Calculated properties

| Formula | Case | Functional | Remark | Result |
|---|---|---|---|---|
| thermal ALD of Mo on Mo(110) from Mo(N(CH3)2)4, then CH3CH2I, then H2 | doses: 10 Pa for 2 s then 100 Pa for 10 s then 100 Pa for 10 s, with 5 s purges | a mean-field microkinetic model on rev-vdW-DF2 (worse than guessing on published processes) | this model missed its lab check; the model has no sink for the precursor's carbon, so any that stays limits growth; saturation is unsure, as dense layers rebuild the surface; no growth of Mo, with solid MoC favoured; that may be false, as this functional puts deposition too far uphill | net number of Mo atoms deposited per unit area per cycle at 100 °C 0.00 atoms/nm²; net number of Mo atoms deposited per unit area per cycle at 200 °C 0.00 atoms/nm²; net number of Mo atoms deposited per unit area per cycle at 300 °C 0.00 atoms/nm²; net number of Mo atoms deposited per unit area per cycle at 400 °C 0.00 atoms/nm² |
| thermal ALD of MoSi2 on Si-terminated tetragonal MoSi2(112) from Mo(PF3)6, then SiH3CH3 | doses: 10 Pa for 2 s then 100 Pa for 10 s, with 5 s purges | a mean-field microkinetic model on RPBE//rev-vdW-DF2 (worse than guessing on published processes) | this model missed its lab check; saturation is unsure, as dense layers rebuild the surface; no growth of MoSi2; that may be false, as this functional puts deposition too far uphill | net number of Mo atoms deposited per unit area per cycle at 100 °C 0.00 atoms/nm²; net number of Si atoms deposited per unit area per cycle at 100 °C 0.00 atoms/nm²; net number of Mo atoms deposited per unit area per cycle at 200 °C 0.00 atoms/nm²; net number of Si atoms deposited per unit area per cycle at 200 °C 0.00 atoms/nm² |
| thermally activated atomic layer deposition of Mo₃Si on the Si termination of Mo₃Si(110) by alternating exposure to Mo[N(CH₃)₂]4 and then SiH₄ | doses: 10 Pa for 2 s then 100 Pa for 10 s, with 5 s purges | a mean-field microkinetic model on optB88-vdW//rev-vdW-DF2 (worse than guessing on published processes) | this model missed its lab check; growth from the precursor alone may be false; the model has no sink for the precursor's carbon, so any that stays limits growth; saturation is unsure, as dense layers rebuild the surface; self-limited growth, off the film's composition, with solid C favoured; the precursor alone deposits more if its residues can form a compound; growth that counts as self-limited may still rise with the dose | net number of Mo atoms deposited per unit area per cycle at 300 °C 0.22 atoms/nm²; net number of Si atoms deposited per unit area per cycle at 300 °C 0.44 atoms/nm² |